First-principles data

## rhombohedral Ni₃AuSi₆ [#166]
RPBE results
E_ads(H) from RPBE: -0.22 eV
RPBE Ead(CO): -0.71 eV
RPBE adsorption energy of H relative to that of CO: 0.49 eV

## metacinnabar (HgS)
r2SCAN+rVV10 results
modulus of elasticity in shear: 13 GPa
modulus of elasticity: 36 GPa